Computed values

In2UI8 (No. 12)
functional: r²SCAN+rVV10
dNN(In–I): 2.69 Å
dNN(U–I): 2.91 Å

K2CoP4O12 (No. 9)
functional: r²SCAN+U
dNN(P–O): 1.47 Å
dNN(Co–O): 2.05 Å
dNN(K–O): 2.62 Å

Y5Ru (No. 12)
functional: r²SCAN
dNN(Y–Ru): 2.86 Å
shortest Y–Y bond length: 3.34 Å

Ta2RhPt (No. 65)
functional: r²SCAN
dNN(Rh–Pt): 2.82 Å
shortest Ta–Ta bond length: 2.82 Å

MgZr2Mo (P4/mmm)
functional: r²SCAN
dNN(Zr–Mo): 2.87 Å
dNN(Mg–Zr): 3.13 Å

RbH2PO3Se (Cm)
functional: r²SCAN
dNN(H–O): 1.01 Å
dNN(P–O): 1.52 Å
dNN(P–Se): 2.13 Å
dNN(Rb–O): 3.09 Å

PdCuAuIn (No. 216)
functional: r²SCAN
dNN(Cu–Au): 2.75 Å
dNN(Pd–Au): 2.75 Å
dNN(Pd–In): 2.75 Å

Ho6RhBi2 (P-62m)
functional: r²SCAN+rVV10
dNN(Ho–Rh): 2.84 Å
dNN(Ho–Bi): 3.23 Å

TiPtZn (No. 194)
functional: r²SCAN
dNN(Pt–Zn): 2.54 Å
shortest Ti–Ti bond length: 2.66 Å

MgAl2Se4 (P-42m)
functional: r²SCAN+rVV10
dNN(Al–Se): 2.41 Å
dNN(Mg–Se): 2.55 Å

TlHg2PuBr8 (No. 2)
functional: r²SCAN+rVV10
dNN(Hg–Br): 2.51 Å
dNN(Pu–Br): 2.84 Å
dNN(Tl–Br): 3.29 Å

K3MgMn2Cl9 (No. 164)
functional: r²SCAN+U+rVV10
dNN(Mg–Cl): 2.47 Å
dNN(Mn–Cl): 2.50 Å
dNN(K–Cl): 3.52 Å

Fe5CoPt4 (Pmmm)
functional: r²SCAN
shortest Fe–Fe bond length: 2.45 Å
dNN(Fe–Co): 2.57 Å
dNN(Fe–Pt): 2.65 Å

Ti2CoPt (No. 123)
functional: r²SCAN
dNN(Ti–Co): 2.58 Å
dNN(Ti–Pt): 2.78 Å

LaRu3B2 (No. 191)
functional: r²SCAN
dNN(Ru–B): 2.21 Å
shortest La–La bond length: 3.02 Å

TiPd6Cu2 (No. 12)
functional: r²SCAN
dNN(Ti–Pd): 2.54 Å
dNN(Pd–Cu): 2.64 Å

LaIr2Zn9 (I41/amd)
functional: r²SCAN
dNN(Ir–Zn): 2.57 Å
dNN(La–Zn): 3.32 Å

BaMg2Bi2 (No. 164)
functional: r²SCAN+rVV10
dNN(Mg–Bi): 2.95 Å
dNN(Ba–Bi): 3.56 Å

Na3FeO4 (P2/c)
functional: r²SCAN+U
dNN(Fe–O): 1.80 Å
dNN(Na–O): 2.21 Å

Y5Sc4Al4 (No. 12)
functional: r²SCAN
dNN(Sc–Al): 2.84 Å
dNN(Y–Al): 3.06 Å

Zr3BS2 (C2/m)
functional: r²SCAN
dNN(Zr–B): 2.39 Å
dNN(Zr–S): 2.58 Å

Cs3GeCl7 (No. 127)
functional: r²SCAN+rVV10
dNN(Ge–Cl): 2.28 Å
dNN(Cs–Cl): 3.42 Å

LaNi4Cu (No. 65)
functional: r²SCAN
shortest Ni–Ni bond length: 2.42 Å
dNN(Ni–Cu): 2.50 Å
dNN(La–Ni): 2.80 Å

Yb2CoFeO6 (C2/m)
functional: r²SCAN+U
dNN(Co–O): 1.89 Å
dNN(Fe–O): 1.98 Å
dNN(Yb–O): 2.20 Å